Computed values

crystal, space group, method, remark, result
antiperovskite AlHo3C, -, r²SCAN with spin–orbit coupling, "The undoped crystal's own electrons and holes change the coefficient by 10 μV/K or more up to 10²⁰ per cm³ at 300 K, up to 10²¹ at 600 K and up to 10²¹ at 900 K, and the second set's often at heavier doping and lower temperature too. Those values, of which some even have their sign reversed, hang on the overlap, and on giving electrons and holes the same relaxation time. r2SCAN can close a real gap. In the DFT code and without spin-orbit coupling, HSE06 gives these bands no gap", intrinsic carrier concentration at room temperature 1e+20 cm^-3; intrinsic carrier concentration at 600 K 1.9e+20 cm^-3; intrinsic carrier concentration at 900 K 3.4e+20 cm^-3
Be2Si2AsP3, C2, r2SCAN, -, C46 0.5 GPa